According to GGA-PBEsol, ordered In0.5Ga0.5N [P3m1, #156] has a cell volume per atom of 13.4 A^3/atom.